r2SCAN meta-GGA gives LiBaBiS3 (Pnma) a hole effective mass along a of 0.32 m_e, a hole mass parallel to the c-axis of 0.58 m_e and a hole effective mass along b of 0.71 m_e.